Calculated properties

4H-SiC, Al_Si-Sc_Si complex, 4H polytype, charge -1, spin 1/2, on the hexagonal site of Si and the quasi-cubic site of Si, about Cs symmetry, nucleus: Si with 4 C at 1.87 to 1.89 Å, 4.5 Å from the atom with the most spin, mean of 2 alike / PBEsol on HSE06 geometries (remark: the isotropic part lacks core polarization) / Fermi-contact hyperfine coupling a for silicon-29 -5.46 MHz / silicon-29 dipolar hyperfine coupling constant (A∥ − A_iso)/2 -1.94 MHz
α-quartz SiO2 (P3221), B on Si's site next to interstitial Li, charge -1, spin 1/2, about C1 symmetry, nucleus: Si with 4 O at 1.60 to 1.63 Å, 3.17 Å from the atom with the most spin / PBEsol on HSE06 geometries (remark: this charge is never the stable one; the isotropic part lacks core polarization) / Fermi-contact hyperfine coupling a for silicon-29 -41.4 MHz / silicon-29 dipolar hyperfine coupling constant (A∥ − A_iso)/2 -2.28 MHz